Crystal; System; Theory; Remark; Ru 3d5/2 BE (vs. EF, one-point calibration to experiment) [eV]; Ruthenium 3d5/2 core-electron binding energy shift (ΔCEBE) from the same level in the substrate [eV]; Initial-state component of the Ru 3d5/2 binding energy shift with respect to the substrate line [eV]; Ru 3d5/2 XPS shift due to final-state effects, measured from the substrate's own peak [eV]
0.25 ML O(hcp)/Ru(0001)-(2×2); "surface Ru atom (bonded to O and 9 Ru, and to B of the adsorbate; 1.1 Å below the adsorbate-free surface's top heavy atom) beside intact adsorbed BH3, adsorbed at a surface density of 0.99 × 10¹⁴ per cm²"; r2SCAN ΔSCF on r2SCAN+rVV10 geometries; "its lab check passed, but had no case like this; at best metastable, as a reacted form is lower"; 279.94; -0.05; -0.03; -0.02